DFT results

formula & symmetry & functional & bulk modulus B$_0$ [GPa] \\
\hline
BaLa4Ti4O15 & P-3c1 & r2SCAN meta-GGA & 167 \\
Tl$_2$BH$_4$Br & R3m & r2SCAN+rVV10 & 21 \\
ZrIBr & P$\bar{6}$m2 & r2SCAN+rVV10 & 32 \\
BeNa$_{24}$Te$_7$F$_{12}$ & P$\bar{4}$3m & r2SCAN meta-GGA & 35 \\